Computed values

compound & case & functional & remark & result \\
\hline
the aqueous cleavage of the Si-O bond of Si(OH)F2-OSiH3 (a cluster model of SiO2) by HF with H3PO4 & 3 further explicit waters, etchant at 1 mol/L, its parts already together, associative path & LC-ωPBE-D3(BJ)/SMD//B3LYP-D4 & this method missed its lab check & Gibbs energy of the reactant complex relative to the separated reactants (25 °C) 14.1 kJ/mol; Gibbs energy of the first transition state relative to the separated reactants (Si-F forms and H transfer, 25 °C) 38.1 kJ/mol; Gibbs energy of the first intermediate relative to the separated reactants (adduct, 25 °C) 17.2 kJ/mol; Gibbs energy of the second intermediate relative to the separated reactants (adduct, 25 °C) 45.8 kJ/mol; Gibbs energy of the product complex relative to the separated reactants (25 °C) 26.2 kJ/mol \\
oxidation of the Ge–Si bond in Ge(OSiH3)2(SiH3)-SiH3 (a cluster model of SiGe beneath its native oxide) by HO2⁻ in aqueous solution & 3 further explicit waters, etchant at 1 mol/L, multistep oxidation & ωB97M-V/C-PCM//B3LYP-D4 & this method missed its lab check & Gibbs energy of the reactant complex relative to the separated reactants (25 °C) 17.5 kJ/mol; Gibbs energy of the first transition state relative to the separated reactants (Si-O forms, 25 °C) 15.7 kJ/mol; Gibbs energy of the first intermediate relative to the separated reactants (with the bond whole, 25 °C) -26.0 kJ/mol; Gibbs energy of the second intermediate relative to the separated reactants (with the bond broken and nothing in its place, 25 °C) -40.9 kJ/mol; Gibbs energy of the third transition state relative to the separated reactants (Ge-O forms, O-O breaks and H transfer, 25 °C) -5.5 kJ/mol; Gibbs energy of the product complex relative to the separated reactants (25 °C) -468.7 kJ/mol \\
HF attack on a Si(NH2)3-N(CH3)SiH3 cluster representing SiCN with Si–N bond rupture in aqueous medium & 3 further explicit waters, etchant at 1 mol/L, associative path & r²SCAN-D4/SMD//B3LYP-D4 & this method missed its lab check & Gibbs energy of the reactant complex relative to the separated reactants (25 °C) -9.8 kJ/mol; Gibbs energy of the first transition state relative to the separated reactants (Si-F forms, 25 °C) 11.4 kJ/mol; Gibbs energy of the first intermediate relative to the separated reactants (adduct, 25 °C) -44.1 kJ/mol; Gibbs energy of the second intermediate relative to the separated reactants (adduct, 25 °C) -7.4 kJ/mol; Gibbs energy of the third transition state relative to the separated reactants (H transfer, 25 °C) -3.8 kJ/mol; Gibbs energy of the third intermediate relative to the separated reactants (adduct, 25 °C) -16.3 kJ/mol \\
acid hydrolysis of the Ge–F bond in Ge(OH)3-F by aqueous H3O⁺ & 3 further explicit waters, etchant at 1 mol/L, associative path & ωB97M-V/C-PCM//B3LYP-D4 & this method missed its lab check; probably too high, as the hydronium must stay beside the bond & Gibbs energy of the reactant complex relative to the separated reactants (25 °C) 35.2 kJ/mol; Gibbs energy of the first transition state relative to the separated reactants (Ge-O forms, 25 °C) 38.5 kJ/mol; Gibbs energy of the intermediate relative to the separated reactants (adduct, 25 °C) 40.5 kJ/mol; Gibbs energy of the second transition state relative to the separated reactants (Ge-F breaks and 2 H transfers, 25 °C) 72.1 kJ/mol; Gibbs energy of the product complex relative to the separated reactants (25 °C) 50.5 kJ/mol \\
aqueous reaction Si(OH)3-NHSiH3 + H3PO4 + H3O⁺ (Si–N cleavage, silicon nitride cluster model) & 3 further explicit waters, etchant at 1 mol/L, its parts already together, associative path & ωB97M-V/SMD//B3LYP-D4 & this method missed its lab check & Gibbs energy of the reactant complex relative to the separated reactants (25 °C) 7.3 kJ/mol; Gibbs energy of the first transition state relative to the separated reactants (Si-O forms, 25 °C) 32.1 kJ/mol; Gibbs energy of the intermediate relative to the separated reactants (adduct, 25 °C) -3.4 kJ/mol; Gibbs energy of the second transition state relative to the separated reactants (Si-N breaks, 25 °C) 9.7 kJ/mol; Gibbs energy of the product complex relative to the separated reactants (25 °C) -51.0 kJ/mol \\
aqueous cleavage of the Si-Si bond of Si(BH3⁻)(SiH3)(OH)-SiH3 (a cluster model of silicon with boron) by water & 3 further explicit waters, in pure water, direct path with no adduct & ωB97M-V/SMD//B3LYP-D4 & this method missed its lab check & Gibbs energy of the reactant complex relative to the separated reactants (25 °C) 16.5 kJ/mol; Gibbs energy of the first transition state relative to the separated reactants (Si-O forms and Si-Si breaks, 25 °C) 110.2 kJ/mol; Gibbs energy of the intermediate relative to the separated reactants (with the bond broken and a new group on the center, 25 °C) 91.2 kJ/mol; Gibbs energy of the product complex relative to the separated reactants (25 °C) -80.1 kJ/mol \\
attack of aqueous HF2⁻, accompanied by NH4⁺, that breaks the Ge–Ge bond of the Ge cluster model Ge(GeH3)(OH)2-GeH3 & 3 further explicit waters, etchant at 1 mol/L, its parts already together, direct path with no adduct & PBE0-D3(BJ)/SMD//B3LYP-D4 & this method missed its lab check & Gibbs energy of the reactant complex relative to the separated reactants (25 °C) 11.4 kJ/mol; Gibbs energy of the first transition state relative to the separated reactants (Ge-F forms and Ge-Ge breaks, 25 °C) 124.8 kJ/mol; Gibbs energy of the intermediate relative to the separated reactants (with the bond broken and a new group on the center, 25 °C) 112.1 kJ/mol; Gibbs energy of the second transition state relative to the separated reactants (H transfer, 25 °C) 112.3 kJ/mol; Gibbs energy of the product complex relative to the separated reactants (25 °C) 20.5 kJ/mol \\
the aqueous cleavage of the Si-Si bond of Si(OH)2-Si on an edge of a ten-atom cage cut from silicon and capped with H, as on a (100) face (a cluster model of silicon) by HF2⁻ & 3 further explicit waters, etchant at 1 mol/L, associative path & ωB97M-V/SMD//B3LYP-D4 & this method missed its lab check & Gibbs energy of the reactant complex relative to the separated reactants (25 °C) 6.8 kJ/mol; Gibbs energy of the first transition state relative to the separated reactants (Si-F forms and H transfer, 25 °C) 50.7 kJ/mol; Gibbs energy of the first intermediate relative to the separated reactants (adduct, 25 °C) 28.4 kJ/mol; Gibbs energy of the second transition state relative to the separated reactants (Si-Si breaks, 25 °C) 33.1 kJ/mol; Gibbs energy of the second intermediate relative to the separated reactants (with the bond broken and a new group on the center, 25 °C) 18.6 kJ/mol; Gibbs energy of the third transition state relative to the separated reactants (3 H transfers, 25 °C) 30.4 kJ/mol \\
Si(NH2)3-NHSiH3 + H2O reaction in aqueous solution (Si–N cleavage, silicon nitride cluster model) & 3 further explicit waters, in pure water, associative path & LC-ωPBE-D3(BJ)/SMD//B3LYP-D4 & this method missed its lab check & Gibbs energy of the reactant complex relative to the separated reactants (25 °C) 9.7 kJ/mol; Gibbs energy of the first transition state relative to the separated reactants (Si-O forms, 25 °C) 73.9 kJ/mol; Gibbs energy of the first intermediate relative to the separated reactants (adduct, 25 °C) -8.3 kJ/mol; Gibbs energy of the second transition state relative to the separated reactants (H transfer, 25 °C) 29.8 kJ/mol; Gibbs energy of the second intermediate relative to the separated reactants (adduct, 25 °C) 25.0 kJ/mol; Gibbs energy of the third intermediate relative to the separated reactants (adduct, 25 °C) 8.3 kJ/mol \\
Si(NH2)2F-NH2 + HF reaction in water (Si–N bond breaking, silicon nitride cluster model) & 3 further explicit waters, etchant at 1 mol/L, associative path & ωB97M-V/C-PCM//B3LYP-D4 & this method missed its lab check & Gibbs energy of the reactant complex relative to the separated reactants (25 °C) 22.4 kJ/mol; Gibbs energy of the first transition state relative to the separated reactants (Si-F forms, 25 °C) 30.6 kJ/mol; Gibbs energy of the first intermediate relative to the separated reactants (adduct, 25 °C) -40.1 kJ/mol; Gibbs energy of the second intermediate relative to the separated reactants (adduct, 25 °C) -40.7 kJ/mol; Gibbs energy of the second transition state relative to the separated reactants (Si-N breaks, 25 °C) -19.1 kJ/mol; Gibbs energy of the product complex relative to the separated reactants (25 °C) -123.6 kJ/mol \\
aqueous Ge(OH)F2-OGe(OH)3 + HF + H3O⁺ reaction (Ge–O cleavage, GeO2 cluster model) & 3 further explicit waters, etchant at 1 mol/L, its parts already together, associative path & LC-ωPBE-D3(BJ)/SMD//B3LYP-D4 & this method missed its lab check & Gibbs energy of the reactant complex relative to the separated reactants (25 °C) 28.2 kJ/mol; Gibbs energy of the first intermediate relative to the separated reactants (adduct, 25 °C) -3.5 kJ/mol; Gibbs energy of the second transition state relative to the separated reactants (Ge-O forms, 25 °C) 19.5 kJ/mol; Gibbs energy of the second intermediate relative to the separated reactants (adduct, 25 °C) -5.1 kJ/mol; Gibbs energy of the third intermediate relative to the separated reactants (adduct, 25 °C) -10.2 kJ/mol; Gibbs energy of the fourth transition state relative to the separated reactants (Ge-O breaks and H transfer, 25 °C) 18.7 kJ/mol \\
Si–O bond cleavage by H2O in the tin silicate cluster Si(OH)3-OSn(OH)3 in aqueous solution & 3 further explicit waters, in pure water, associative path & r²SCAN-D4/SMD//B3LYP-D4 & this method missed its lab check; includes the metal's uptake of water; the metal may hold too few waters; forms with a further bridge, which can be much lower, were left out & Gibbs energy of the reactant complex relative to the separated reactants (25 °C) -51.3 kJ/mol; Gibbs energy of the first transition state relative to the separated reactants (Si-O forms and H transfer, 25 °C) 10.0 kJ/mol; Gibbs energy of the intermediate relative to the separated reactants (adduct, 25 °C) -6.4 kJ/mol; Gibbs energy of the second transition state relative to the separated reactants (Si-O breaks, 25 °C) 1.1 kJ/mol; Gibbs energy of the product complex relative to the separated reactants (25 °C) -40.5 kJ/mol \\
aqueous cleavage of the Si-Si bond of SiF-Si at a corner of a ten-atom cage cut from silicon and capped with H, as on a (111) face (a cluster model of silicon) by water & 3 further explicit waters, in pure water, associative path & ωB97M-V/C-PCM//B3LYP-D4 & this method missed its lab check & Gibbs energy of the reactant complex relative to the separated reactants (25 °C) 29.4 kJ/mol; Gibbs energy of the first transition state relative to the separated reactants (Si-O forms, 25 °C) 84.2 kJ/mol; Gibbs energy of the intermediate relative to the separated reactants (adduct, 25 °C) 74.7 kJ/mol; Gibbs energy of the second transition state relative to the separated reactants (Si-Si breaks and 2 H transfers, 25 °C) 113.0 kJ/mol; Gibbs energy of the product complex relative to the separated reactants (25 °C) -54.7 kJ/mol \\
aqueous cleavage of the Si-Ge bond of Si(OSiH3)2(GeH3)-GeH3 (a cluster model of SiGe under its native oxide) by F⁻ & 3 further explicit waters, etchant at 1 mol/L, associative path & LC-ωPBE-D3(BJ)/SMD//B3LYP-D4 & this method missed its lab check & Gibbs energy of the reactant complex relative to the separated reactants (25 °C) 44.2 kJ/mol; Gibbs energy of the first intermediate relative to the separated reactants (adduct, 25 °C) 35.5 kJ/mol; Gibbs energy of the second transition state relative to the separated reactants (Si-Ge breaks, 25 °C) 62.1 kJ/mol; Gibbs energy of the second intermediate relative to the separated reactants (with the bond broken and a new group on the center, 25 °C) 41.2 kJ/mol; Gibbs energy of the third intermediate relative to the separated reactants (with the bond broken and a new group on the center, 25 °C) 63.3 kJ/mol; Gibbs energy of the product complex relative to the separated reactants (25 °C) -57.2 kJ/mol \\
Si–O bond cleavage in Si(OSiH3)2(OH)-OSiH3 (a cluster model of SiO2) by OH⁻ in aqueous solution & 3 further explicit waters, etchant at 1 mol/L, associative path & LC-ωPBE-D3(BJ)/SMD//B3LYP-D4 & this method missed its lab check & Gibbs energy of the reactant complex relative to the separated reactants (25 °C) -19.7 kJ/mol; Gibbs energy of the first transition state relative to the separated reactants (Si-O forms and 2 H transfers, 25 °C) 54.1 kJ/mol; Gibbs energy of the intermediate relative to the separated reactants (adduct, 25 °C) 4.1 kJ/mol; Gibbs energy of the second transition state relative to the separated reactants (Si-O breaks, 25 °C) 35.1 kJ/mol; Gibbs energy of the product complex relative to the separated reactants (25 °C) -5.8 kJ/mol \\
water-induced Ge–O bond scission in aqueous Ge(OH)2F-OGe(OH)3 (a molecular model of GeO2) & 3 further explicit waters, in pure water, associative path & LC-ωPBE-D3(BJ)/SMD//B3LYP-D4 & this method missed its lab check & Gibbs energy of the reactant complex relative to the separated reactants (25 °C) 4.2 kJ/mol; Gibbs energy of the first transition state relative to the separated reactants (Ge-O forms, 25 °C) 20.1 kJ/mol; Gibbs energy of the first intermediate relative to the separated reactants (adduct, 25 °C) 5.7 kJ/mol; Gibbs energy of the second intermediate relative to the separated reactants (adduct, 25 °C) 9.1 kJ/mol; Gibbs energy of the third transition state relative to the separated reactants (H transfer, 25 °C) 8.4 kJ/mol; Gibbs energy of the third intermediate relative to the separated reactants (adduct, 25 °C) 13.4 kJ/mol \\
the aqueous cleavage of the P-O bond of PO(OH)2-OPO(OH)2 (a cluster model of phosphosilicate glass) by HF2⁻ & 3 further explicit waters, etchant at 1 mol/L, associative path & PBE0-D3(BJ)/SMD//B3LYP-D4 & this method missed its lab check & Gibbs energy of the reactant complex relative to the separated reactants (25 °C) -62.3 kJ/mol; Gibbs energy of the first transition state relative to the separated reactants (P-F forms and H transfer, 25 °C) 32.1 kJ/mol; Gibbs energy of the first intermediate relative to the separated reactants (adduct, 25 °C) 12.8 kJ/mol; Gibbs energy of the second intermediate relative to the separated reactants (adduct, 25 °C) -11.9 kJ/mol; Gibbs energy of the third transition state relative to the separated reactants (P-O breaks and 3 H transfers, 25 °C) -0.4 kJ/mol; Gibbs energy of the product complex relative to the separated reactants (25 °C) -85.3 kJ/mol \\
Si–O bond cleavage in Si(OH)3-OSi(OH)3 (a cluster model of SiO2) by OH⁻ in aqueous solution & 3 further explicit waters, etchant at 1 mol/L, associative path & LC-ωPBE-D3(BJ)/SMD//B3LYP-D4 & this method missed its lab check & Gibbs energy of the reactant complex relative to the separated reactants (25 °C) -22.0 kJ/mol; Gibbs energy of the first transition state relative to the separated reactants (Si-O forms and H transfer, 25 °C) 21.2 kJ/mol; Gibbs energy of the intermediate relative to the separated reactants (adduct, 25 °C) 3.0 kJ/mol; Gibbs energy of the second transition state relative to the separated reactants (Si-O breaks, 25 °C) 23.3 kJ/mol; Gibbs energy of the product complex relative to the separated reactants (25 °C) -11.1 kJ/mol \\
F⁻-induced Si–Si bond scission in the silicon model cluster Si(OH)3–SiH2OH in water & 3 further explicit waters, etchant at 1 mol/L, associative path & ωB97M-V/SMD//B3LYP-D4 & this method missed its lab check & Gibbs energy of the reactant complex relative to the separated reactants (25 °C) 9.9 kJ/mol; Gibbs energy of the first transition state relative to the separated reactants (Si-F forms, 25 °C) 32.6 kJ/mol; Gibbs energy of the first intermediate relative to the separated reactants (adduct, 25 °C) 21.5 kJ/mol; Gibbs energy of the second transition state relative to the separated reactants (Si-Si breaks, 25 °C) 55.2 kJ/mol; Gibbs energy of the second intermediate relative to the separated reactants (with the bond broken and a new group on the center, 25 °C) 28.8 kJ/mol; Gibbs energy of the third transition state relative to the separated reactants (H transfer, 25 °C) 33.5 kJ/mol \\
the aqueous cleavage of the Si-C bond of Si(CH2SiH3)F2-CH2SiH3 (a cluster model of SiC or SiCO) by HF2⁻ & 3 further explicit waters, etchant at 1 mol/L, associative path & r²SCAN-D4/SMD//B3LYP-D4 & this method missed its lab check & Gibbs energy of the reactant complex relative to the separated reactants (25 °C) 27.7 kJ/mol; Gibbs energy of the first transition state relative to the separated reactants (Si-F forms, 25 °C) 41.0 kJ/mol; Gibbs energy of the intermediate relative to the separated reactants (adduct, 25 °C) 24.7 kJ/mol; Gibbs energy of the second transition state relative to the separated reactants (Si-C breaks and H transfer, 25 °C) 126.2 kJ/mol; Gibbs energy of the product complex relative to the separated reactants (25 °C) -90.9 kJ/mol \\
the aqueous cleavage of the Si-O bond of Si(OH)3-OB(OH)2 (a cluster model of borosilicate glass) by HF with H3O⁺ & 3 further explicit waters, etchant at 1 mol/L, its parts already together, associative path & ωB97M-V/SMD//B3LYP-D4 & this method missed its lab check & Gibbs energy of the reactant complex relative to the separated reactants (25 °C) 22.9 kJ/mol; Gibbs energy of the first transition state relative to the separated reactants (Si-F forms and 2 H transfers, 25 °C) 57.1 kJ/mol; Gibbs energy of the intermediate relative to the separated reactants (adduct, 25 °C) 21.3 kJ/mol; Gibbs energy of the second transition state relative to the separated reactants (Si-O breaks and 2 H transfers, 25 °C) 41.2 kJ/mol; Gibbs energy of the product complex relative to the separated reactants (25 °C) 4.7 kJ/mol \\
attack of HF2⁻ on Si(OH)3-OZr(OH)3 (a cluster representing zirconium silicate) that breaks the Si–O bond in water & 3 further explicit waters, etchant at 1 mol/L, associative path & PBE0-D3(BJ)/SMD//B3LYP-D4 & this method missed its lab check; includes the metal's uptake of water; the metal may hold too few waters; forms with a further bridge, which can be much lower, were left out & Gibbs energy of the reactant complex relative to the separated reactants (25 °C) -35.7 kJ/mol; Gibbs energy of the first transition state relative to the separated reactants (Si-F forms, 25 °C) 4.5 kJ/mol; Gibbs energy of the first intermediate relative to the separated reactants (adduct, 25 °C) -3.2 kJ/mol; Gibbs energy of the second transition state relative to the separated reactants (H transfer, 25 °C) 17.4 kJ/mol; Gibbs energy of the second intermediate relative to the separated reactants (adduct, 25 °C) -1.4 kJ/mol; Gibbs energy of the third transition state relative to the separated reactants (Si-O breaks, 25 °C) -0.9 kJ/mol \\
the aqueous cleavage of the Y-O bond of Y(OH)2(H2O)-OY(OH)2(H2O) (a cluster model of Y2O3) by HF2⁻ & 3 further explicit waters, etchant at 1 mol/L, a path on which the metal first binds the new group & PBE0-D3(BJ)/SMD//B3LYP-D4 & this method missed its lab check; includes the metal's uptake of water; the metal may hold too few waters; forms with a further bridge, which can be much lower, were left out & Gibbs energy of the reactant complex relative to the separated reactants (25 °C) -55.2 kJ/mol; Gibbs energy of the first transition state relative to the separated reactants (Y-F forms, 25 °C) -35.5 kJ/mol; Gibbs energy of the first intermediate relative to the separated reactants (with the bond whole and a new group other than water on the metal, 25 °C) -89.9 kJ/mol; Gibbs energy of the second transition state relative to the separated reactants (Y-F forms, 25 °C) -54.9 kJ/mol; Gibbs energy of the second intermediate relative to the separated reactants (with the bond whole and a new group other than water on the metal, 25 °C) -112.4 kJ/mol; Gibbs energy of the third transition state relative to the separated reactants (Y-O breaks, 25 °C) -75.3 kJ/mol \\
SiO2 etching by aqueous OH⁻ plus N(CH3)4⁺ (cluster Si(OSiH3)2F-OSiH3, Si-O bond broken) & 3 further explicit waters, etchant at 1 mol/L, its parts already together, associative path & ωB97M-V/C-PCM//B3LYP-D4 & this method missed its lab check & Gibbs energy of the reactant complex relative to the separated reactants (25 °C) 34.5 kJ/mol; Gibbs energy of the first transition state relative to the separated reactants (Si-O forms, 25 °C) 49.0 kJ/mol; Gibbs energy of the intermediate relative to the separated reactants (adduct, 25 °C) -42.2 kJ/mol; Gibbs energy of the second transition state relative to the separated reactants (Si-O breaks, 25 °C) 8.3 kJ/mol; Gibbs energy of the product complex relative to the separated reactants (25 °C) -26.9 kJ/mol \\